Simulation summary

Q: What does r2SCAN give for Zr₆SnSb (zirconium tin antimonide) [Amm2, orthorhombic]?
A: The resistivity times mean free path along worst axis is 26.7 ×10⁻¹⁶ Ω m².

Q: What does r2SCAN give for intermetallic Ag₂GaSn [P2₁/m, monoclinic]?
A: The resistivity times mean free path along worst axis is 15.9 ×10⁻¹⁶ Ω m².